Compound & System & Theory & Remark & ¹⁷O quadrupolar coupling constant C_Q [MHz] & Quadrupolar asymmetry \\
\hline
InGaZnO$_4$ (amorphous, quench rate = 270 K/ps) & O atom (bonded to 1 In, 2 Ga and 1 Zn; 3.36 Å from the defect) at interstitial H (charge +1; as a hydroxyl; nearest metals Ga at 2.4 Å, Zn at 2.5 Å, Zn at 2.6 Å, In at 2.9 Å and Zn at 2.9 Å) & DFT-r2SCAN & such values missed their lab check; a learned potential made the glass; includes a lasting rearrangement of the glass & 1.54 & 0.73 \\